Computed values

Crystal, Space group, System, Theory, Result
potassium gallium sulfide K3GaS3, P21/c, lattice fixed to that of K3GaSe3, PBE+D3(BJ), theoretical band gap 2.4 eV
K4GeCS6, P-62m, -, DFT (r2SCAN), static permittivity 6
SnSiO4, P21, "ε_[001] = -1.5%, uniaxial", DFT (PBEsol), volume 18 Å³ per atom
Mo2Al intermetallic, I4/mmm, lattice fixed to that of Cr2Al, WC, theoretical band gap 0.0 eV